Calculated properties

We ran r2SCAN meta-GGA on Ba6NiCu (space group P-31c) and found that its average DOS within approximately ±0.4 eV of the Fermi level is 0.939 states/eV per atom.

We ran PET-OMat-S (machine-learned potential) on Pd5Sn(100) surface (space group C2/m) (16.5 Å film) and found that its surface energy σ is 1.4 J m-2.

When a neutral C interstitial defect (C_i) in AlTi2Zn (space group P4/mmm) (32-atom cell, from the pure elements) is calculated with r2SCAN meta-GGA, the formation energy E_f is -0.8 eV.

When Sc4Rh2CoPd (space group R-3m) is calculated with DFT (PBEsol), the lowest zone-center optical phonon frequency (negative if imaginary) is 106.2 cm^-1.